formula, symmetry, theory, remark, formation energy referenced to the Pm-3m phases of Mn3AlC and Sc3AlC [meV/atom]
AlMnSc2C, "P4/mmm, tetragonal", DFT-PBEsol, doubtful: the cell and its end members may not have kept one structure, 12.42